DFT results

the Ti_Hf substitution in the Ti<sub>3</sub>AlC(001)/amorphous HfO<sub>2</sub>/Ti<sub>3</sub>AlC(001) sandwich (2.2 Å from the outermost atomic plane of the electrode at interface 1, coordinated by 1 Al and 5 O, 7.2×10¹³ cm⁻²) was studied in LAK (remark: one site in one model; includes a wider rearrangement of the stack; far spins add noise; not checked against measurements), where its formation energy at the electrode's Fermi level (against hcp Ti and hcp Hf) equals 0.59 eV.

near-interface oxygen vacancy in a-SiO<sub>2</sub>/a-InGaZnO<sub>4</sub>, structural model 2 (2.1 Å into the amorphous InGaZnO4 from interface 2, total charge 0, reaction: the O vacancy + H2 → 2 H on its cations) was studied in r²SCAN + harmonic transition-state theory (remark: one path at one site in one model; the H2 is bound to the site; only H's modes are counted, with one too many at the saddle; no tunnelling; not checked against measurements), where its reverse-rate isotope ratio, H over D, at T = 125 °C equals 1.2 and its reverse-rate isotope ratio, H over D, at T = 400 °C equals 1.0.